Simulation summary

compound & case & functional & r(In–F) for the newly formed bond, product [angstrom] \\
\hline
clean InP(110) & etch step *InF + HF(g) → *InF-F + H (on 1 P), where F is shared with In (HF splitting its H-F bond; once the site has reacted with 1 HF), surface area of 1.47 nm² per cell & r2SCAN+rVV10 & 2.32 \\